First-principles data

Calculations on monoclinic SbS₂ [C2, #5] (keeping the AsS₂ lattice) with r2SCAN+D3(BJ) (remark: without LO-TO splitting) yield a top optical phonon of 505 cm⁻¹.

With HSE06, we obtain for orthorhombic Ca₄Bi₆O₁₃ [Amm2, #38] (at 5 gigapascals) (remark: without LO-TO splitting) a top optical phonon of 706 cm⁻¹.

With PET-OMat-S (machine-learned potential), we obtain for tetragonal BaIn₄GeSi₂ [P4/mmm, #123] (remark: doubtful: it relaxed to a cell whose proportions differ from the given one's by over 8%) an elastic constant C44 of 5.61 GPa and a Poisson's ratio (Hill average) of 0.405.

With r²SCAN, we obtain for InAlTe3 [R3c] an energy of formation of -0.4 eV per atom.

With WC, we obtain for trigonal SrAu₂AgZn₂ [P-3m1, #164] a density of states within about 0.2 eV of the Fermi level of 0.326 states/eV per atom.

Calculations on orthorhombic TaWNi [Ima2, #46] with HSE06 yield a calculated band gap of 0.0 eV.

Calculations on Cd2MgZn3S2Se4 [P1] with PBEsol (remark: doubtful) yield a static permittivity of 10.

Calculations on rhombohedral TiZrVSe₆ [R3, #146] with PET-OMat-S (machine-learned potential) (remark: doubtful: it includes the strain energy of another functional's geometry) yield an energy of formation of -1.0 eV per atom.

Calculations on rhombohedral Pb₄MgSe₂Te₃ [R3m, #160] with r²SCAN yield a mean electron mass of 0.23 electron masses.

Calculations on monoclinic CdZn₅S₄Te₂ [Cm, #8] with OFR2 (remark: doubtful: it includes the strain energy of another functional's geometry) yield an energy of formation of -0.7 eV per atom.

Calculations on tetragonal Si₃C [P-4m2, #115] (biaxial ε_∥ = -0.8%, (001) plane) with PBEsol yield a density of states within about 0.2 eV of the Fermi level of 0.182 states/eV per atom, a mean Fermi velocity of 4.438 10⁵ m/s, a Drude plasma energy (mean over directions) of 2.514 eV, a Drude plasma energy (in the basal plane) of 2.751 eV, a Drude plasma energy (along c) of 1.956 eV and a resistivity times mean free path, ρλ (mean over directions) of 37.65 10⁻¹⁶ Ω m².

With r²SCAN, we obtain for chalcopyrite copper gallium ditelluride [I-42d, #122] (-3% [110] uniaxial strain) (remark: without LO-TO splitting) a top optical phonon of 211 cm⁻¹.

Calculations on La2TiNbGe2 [P-4m2] (+2% biaxial strain in the (001) plane) with HSE06 yield a lowest optical phonon at the zone centre (negative if imaginary) of 80.50 cm⁻¹.

Calculations on Mg5TiAl2 [C222] with PBEsol (remark: without LO-TO splitting) yield a top optical phonon of 299 cm⁻¹.

Calculations on tetragonal BSi₂As [I-42d, #122] (biaxial ε_∥ = +0.75%, (001) plane) with HSE06 yield a volume of 16 Å³ per atom.

With PBEsol, we obtain for tetragonal ZrAl₂Ga [I4/mmm, #139] a bulk modulus of 110 GPa.